Computed values

BaFe2Se4 (I4/m)
functional: PBEsol
remark: not the ground state
mean atomic volume: 22.1 Å³ per atom

tetragonal Au4 Mn1 Sc1 (P4/mmm, no. 123)
functional: HSEsol
mean atomic volume: 17.2 Å³ per atom

orthorhombic Pb1 Rh2 Sn3 (Fmm2, no. 42), external pressure of 12 GPa
functional: HSE06
mean atomic volume: 18.4 Å³ per atom

monoclinic ordered BaZn1.5Cd0.5O3 (C2, no. 5)
functional: HISS+SOC
mean atomic volume: 13.8 Å³ per atom